DFT results

Task: estimate the PET-MAD-S 1.6 (machine-learned potential) result for the neutral titanium vacancy in CsCl-type TiRu (32-atom cell, Ti-rich).
Answer: formation energy 3.85 eV

Task: estimate the SCAN result for the neutral aluminum vacancy (site 5 of 5) in ordered W0.5Mo0.5Al5 (space group P312) (36-atom cell, from the pure elements) (remark: doubtful: it includes the strain energy of another functional's geometry).
Answer: formation energy 2.19 eV

Q: What does MACE-MPA-0 (machine-learned potential) give for neutral antisite germanium on the silicon sublattice (site 4 of 5) in ordered Si0.5Ge0.5 (space group Cm) (30-atom cell, Ge-rich)?
A: The formation energy is 0.05 eV.

Q: What does PET-OMat-S (machine-learned potential) give for the neutral boron vacancy in LaB4C2 (space group P4/mmm) (28-atom cell, from the pure elements)?
A: The formation energy is -0.21 eV.

Q: What does PET-OMat-S (machine-learned potential) give for neutral antisite chlorine on the nitrogen sublattice in rhenium nitride tetrachloride (space group I4) (24-atom cell, from the pure elements) (remark: doubtful: it includes the strain energy of another functional's geometry)?
A: The formation energy is -0.62 eV.

Q: What does AM05 give for neutral antisite lead on the titanium sublattice in tetragonal PTO (space group P4mm) (under +2% of biaxial strain in the (001) plane, 40-atom cell, from the pure elements) (remark: doubtful: it includes the strain energy of another functional's geometry)?
A: The formation energy is 7.47 eV.

Task: estimate the r2SCAN+rVV10 result for the neutral tellurium vacancy (site 2 of 6) in ordered MoSe0.5Te1.5 (space group P3m1) (36-atom cell, from the pure elements) (remark: doubtful: it includes the strain energy of another functional's geometry).
Answer: formation energy 2.00 eV

Task: estimate the PBEsol+D3(BJ) result for a neutral Ga vacancy in 2H-CuGaO2 (space group P63/mmc) (32-atom cell, from the pure elements) (remark: doubtful: it includes the strain energy of another functional's geometry).
Answer: formation energy 7.67 eV

Q: What does DFT-r2SCAN give for the neutral platinum vacancy in SnPtSSe3 (space group P3m1) (24-atom cell, from the pure elements) (remark: doubtful: it includes the strain energy of another functional's geometry)?
A: The formation energy is 3.66 eV.

Task: estimate the DFT-r2SCAN result for a neutral Sn-on-Pb antisite in a sheet of SnPbSSe (36-atom cell, from the pure elements) (remark: doubtful: it includes the strain energy of another functional's geometry).
Answer: formation energy 0.28 eV

Task: estimate the DFT-PBE result for the neutral arsenic vacancy (next to 3 Al and 1 Ga) in GaAl2PAs2 (space group P3m1) (24-atom cell, from the pure elements).
Answer: formation energy 3.64 eV

Task: estimate the LAK result for a neutral Bi vacancy in La2BiO2 (space group I4/mmm) (25-atom cell, from the pure elements) (remark: doubtful: it includes the strain energy of another functional's geometry).
Answer: formation energy 1.16 eV

Q: What does PBEsol+D3 give for a neutral H interstitial in InAl2As3 (space group P3m1) (54-atom cell, from the pure elements) (remark: doubtful: it includes the strain energy of another functional's geometry)?
A: The formation energy is 1.11 eV.

Task: estimate the DFT-PBEsol result for neutral antisite gallium on the gold sublattice in AuInGa (space group F-43m) (24-atom cell, from the pure elements).
Answer: formation energy 0.80 eV

Q: What does DFT-PBE give for the neutral carbon vacancy in cubic tantalum monocarbide (32-atom cell, Ta-rich)?
A: The formation energy is -0.84 eV.

Q: What does PET-OMAD-S (machine-learned potential) give for a neutral Sc vacancy (11-fold site) in Sc2In (space group P63/mmc) (36-atom cell, Sc-rich)?
A: The formation energy is 1.33 eV.

Q: What does DFT-r2SCAN give for the neutral hafnium vacancy (site 1 of 2) in ordered HfGe0.5Si0.5O4 (space group I-4) (24-atom cell, from the pure elements) (remark: doubtful: it includes the strain energy of another functional's geometry)?
A: The formation energy is 17.83 eV.

Task: estimate the revTPSS result for neutral antisite phosphorus on the gallium sublattice in GaBP2 (space group P3m1) (36-atom cell, from the pure elements) (remark: doubtful: it includes the strain energy of another functional's geometry).
Answer: formation energy 1.69 eV

Task: estimate the PET-OMat-S (machine-learned potential) result for neutral antisite cobalt on the platinum sublattice in FeCo2Pt (space group Pmmm) (32-atom cell, from the pure elements).
Answer: formation energy 0.40 eV

Q: What does DFT-r2SCAN give for the neutral oxygen vacancy (site 4 of 6) in MgCd3Zn2O6 (space group P3m1) (36-atom cell, from the pure elements)?
A: The formation energy is 3.61 eV.

Q: What does DFT-PBEsol give for a neutral Ga vacancy in GaP (space group R-3m) (28-atom cell, Ga-rich)?
A: The formation energy is 2.93 eV.

Task: estimate the r2SCAN+rVV10 result for neutral antisite selenium on the sulfur sublattice (site 2 of 3) in ordered ZnS0.5Se0.5 (space group P3m1) (48-atom cell, from the pure elements).
Answer: formation energy 0.39 eV

Q: What does DFT (LDA) give for a neutral hydrogen interstitial in LaPb3 (space group P4/mmm) (under +1% of biaxial strain in the (001) plane, 32-atom cell, La-rich) (remark: doubtful: it includes the strain energy of another functional's geometry)?
A: The formation energy is 0.39 eV.

Task: estimate the DFT (LDA) result for the neutral oxygen vacancy (site 4 of 4) in AgInPt3O8 (space group R3m) (26-atom cell, from the pure elements) (remark: doubtful: it includes the strain energy of another functional's geometry).
Answer: formation energy 2.57 eV